| Crystal | System | Functional | Remark | Quadrupole coupling C_Q of ¹⁷O [MHz] |
|---|---|---|---|---|
| glassy InGaZnO$_4$ | O atom (bonded to 2 Ga and 1 Zn; to 1 In, 2 Ga and 1 Zn without the defect; 2.67 Å from the defect) at an O vacancy (charge +2; the missing O was bonded to 2 Ga and 1 Zn; nearest metals Ga at 2.3 Å, Zn at 2.6 Å, Ga at 3.0 Å, Ga at 3.4 Å and Zn at 3.4 Å) | LAK on r2SCAN geometries | such values missed their lab check; a learned potential made the glass | 4.74 |